Simulation summary

With rVV10, we obtain for TaTe2H [R3m, rhombohedral] a volume of 21 Å³ per atom. Calculations on NbZn [P21/m] (on the lattice of MoZn) with PBEsol yield a density of states within about 0.2 eV of the Fermi level of 0.622 states/eV per atom, a Drude plasma energy (mean over directions) of 4.884 eV and a resistivity times mean free path, ρλ (mean over directions) of 10.42 10⁻¹⁶ Ω m². With r2SCAN, we obtain for LiPbTeF [P4/nmm, tetragonal] (pressurized to 6 GPa) a lattice constant a of 4.183 Å, a lattice constant c of 9.067 Å, a density of 7.552 g/cm³, a mean distance to the nearest neighbour of 2.589 Å and a mean distance from the Li site to its 8 nearest neighbours of 2.813 Å. Calculations on zinc-blende BeS [F-43m] (at 3 GPa) with r2SCAN yield a theoretical band gap of 3.5 eV. Experiment gives BeS (F-43m) at ambient pressure a band gap of 5.5 eV. Calculations on Sr2ScNbO6 [C2/m, monoclinic] (sheared by +2.4% between the [001] and [010] axes) with TASK yield a theoretical smallest direct gap of 4.070 eV. With HSE06, we obtain for MgMn2HgTe4 [Pm, monoclinic] (remark: not the ground state) a theoretical band gap of 1.2 eV. Calculations on GaAlB2N4 [Amm2, orthorhombic] (ε_biax = -1.6% in the (001) plane) with r2SCAN yield a lowest optical phonon at the zone centre (negative if imaginary) of 200.8 cm⁻¹, a mean lattice thermal conductivity at 300 K of 85.19 W/(m K) and a mean lattice thermal conductivity at 300 K with a single isotope of each element of 91.41 W/(m K). Calculations on LiCa2AgCl6 [R3, rhombohedral] with HSE06 yield a theoretical band gap of 5.3 eV.